Ba$_3$BPO$_3$ (space group No. 194), +1% isotropic strain within the (0001) plane by DFT (r2SCAN) → lowest optical phonon at the zone centre (negative if imaginary) 45.48 cm⁻¹, mean electronic relative permittivity 4.690, long-wavelength refractive index (mean over directions) 2.166
HfTi$_4$C$_2$N$_3$ (space group No. 160) by PET-OMat-S (machine-learned potential) → lowest optical phonon at the zone centre (negative if imaginary) 101.2 cm⁻¹
CdSn$_5$O$_6$ (space group No. 8) by DFT (LDA) → lowest optical phonon at the zone centre (negative if imaginary) 58.14 cm⁻¹
titanium(IV) oxide-II, uniaxial strain ε = +0.5% along [001] by GFN1-xTB (tight binding) → lowest optical phonon at the zone centre (negative if imaginary) 137.3 cm⁻¹